Computed values

Compound, Symmetry, Method, ⟨q_Bader⟩(Sm) [e], ⟨q_Bader⟩(Ir) [e], ⟨q_Bader⟩(B) [e]
Ir3SmB2, P6/mmm, DFT (r2SCAN), 1.67, -0.58, 0.03